Calculated properties

HISS run on rhombohedral KPrO₂ (space group R3̄m, no. 166) finished: net magnetization = 0.50 μB/atom
r²SCAN+rVV10 run on monoclinic MoTlOI₄ (space group C2, no. 5), sheet, 3 layers (remark: not the ground state) finished: net magnetization = 0.14 μB/atom
DFT-PBEsol run on CoNiCu2 (space group R3m), (11-20) surface, 3.7 Å film finished: net magnetization = 0.62 μB/atom
r²SCAN+SOC run on orthorhombic VNbO₄ (space group Pmma, no. 51) finished: net magnetization = 0.33 μB/atom
DFT (LDA) run on tetragonal IrNi₃ (space group P4/mmm, no. 123), (110)-oriented surface, 11.0 Å film finished: net magnetization = 0.27 μB/atom
PBEsol+SOC run on tetragonal CaMnIrGe₂ (space group I4̄m2, no. 119) finished: net magnetization = 0.53 μB/atom
DFT-PBEsol run on Zr5Fe4Rh (space group P4/mmm), (110) surface, 8.9 Å film finished: net magnetization = 0.11 μB/atom
DFT-HSE06 run on monoclinic Ni₆AlCu (space group C2/m, no. 12) finished: net magnetization = 0.53 μB/atom
BEEF-vdW run on tetragonal Cs₂IrClBr₅ (space group I4mm, no. 107), (100)-oriented surface, 14.7 Å film finished: net magnetization = 0.11 μB/atom
DFT-HSE06 run on orthorhombic AgNi₂GaF₈ (space group Cmmm, no. 65) finished: net magnetization = 0.33 μB/atom
PBEsol+SOC run on tetragonal ZrFe₄Si₂ (space group P4₂/mnm, no. 136) finished: net magnetization = 0.79 μB/atom
HISS run on orthorhombic CoAu₃Ni₃ (space group Imm2, no. 44) finished: net magnetization = 0.73 μB/atom
MVS run on Gd₂O₃, (11-20) film, about 7 Å thick finished: net magnetization = 2.80 μB/atom
BEEF-vdW run on PtPdNi₂, (11-20) film, about 8 Å thick finished: net magnetization = 0.56 μB/atom
HISS run on monoclinic Mn₂SnS₆ (space group C2/m, no. 12), sheet, 2 layers finished: net magnetization = 0.67 μB/atom
r²SCAN+rVV10 run on orthorhombic CuMnO₂F₂ (space group Cmmm, no. 65) finished: net magnetization = 0.67 μB/atom
DFT-r2SCAN run on tetragonal GdTe₂ (space group P4/nmm, no. 129), (100)-oriented surface, 4.4 Å film (remark: doubtful) finished: net magnetization = 2.33 μB/atom
DFT-HSE06 run on monoclinic FePd₄Co₄ (space group C2/m, no. 12) finished: net magnetization = 1.43 μB/atom
DFT-r2SCAN run on monoclinic Fe₂Pd₈Au (space group C2/m, no. 12), (100)-oriented surface, 13.2 Å film finished: net magnetization = 0.86 μB/atom
HISS run on MnCo2Se6 (space group C2/m) (remark: doubtful: the cells may be in different spin or electronic states, so their differences needn't come from the stated change) finished: net magnetization = 0.21 μB/atom
DFT-PBEsol run on FeNi3B2 (space group Fmm2) finished: net magnetization = 0.31 μB/atom
HSEsol run on tetragonal TaCo₈ (space group I4/mmm, no. 139), (110)-oriented surface, 10.6 Å film finished: net magnetization = 1.46 μB/atom
HSEsol run on trigonal TaFeTe₂ (space group P3m1, no. 156) finished: net magnetization = 0.25 μB/atom
DFT-PBEsol run on tetragonal NdSb₂O₄I (space group P4/mmm, no. 123) finished: net magnetization = 0.37 μB/atom